crystal	symmetry	method	ρ(300 K) with SOC for 8 nm × 8 nm wire [μΩ cm]
In3 Pt2	P3̄m1, #164	DFT (PBEsol)	25.0
C15 KBi₂	-	DFT (PBEsol)	69.8
Hg1 Sb2	P3̄m1, #164	DFT (PBEsol)	43.4
Mo1 S2 Se2 Ta1	P6̄m2, #187	DFT (PBEsol)	152
BiPtSe	P213	DFT (PBEsol)	85.8
Ca1 Mg1 Pd1	Pnma, #62	DFT (PBEsol)	19.4
Ca1 Pt4 Si2	P4₂/mnm, #136	DFT (PBEsol)	28.5
B6 Ta2 Ti3	Cmmm, #65	DFT (PBEsol)	16.6